Simulation summary

Q: What does DFT (PBEsol) give for a neutral missing Ge atom (VGe) (site 2 of 6) in trigonal ordered Ge0.75Si0.25 in P3m1, trigonal (32-atom cell)?
A: The average nearest-neighbor outward relaxation at the defect site is -0.315 Å and the maximum change in position of a host atom is 0.340 Å.